HSE06+D3(BJ)-ATM gives ZrSnHf₂Si₄O₁₆ [Immm, orthorhombic] a calculated largest gap near E_F of 3.812 eV and a calculated highest occupied to lowest unoccupied eigenvalue gap of 3.812 eV.